First-principles data

crystal  symmetry  case  method  quadrupole coupling constant CQ(²⁷Al) [MHz]  atomic spin population (Voronoi partitioning) [electrons]
theta-alumina  C2/m  vacancy–nitrogen defect pair (VAl–NO), charge 0, spin 1, on the Al site with 4 O at a mean 1.77 Å and the O site with 3 Al at a mean 1.83 Å, about Cs symmetry, nucleus: Al with 4 O at 1.76 to 1.84 Å and 1 N at 2.30 Å, 2.3 Å from the atom with the most spin, mean of 2 alike  DD-PBE0 on HSE06 geometries  6.70  0.011
wurtzite aluminum nitride  P63mc  titanium–silicon defect pair (TiAl–SiAl), charge -1, spin 3/2, about C1 symmetry, nucleus: Al with 4 N at 1.82 to 1.91 Å, 3.32 Å from the atom with the most spin  PBEsol on HSE06 geometries  -5.65  0.017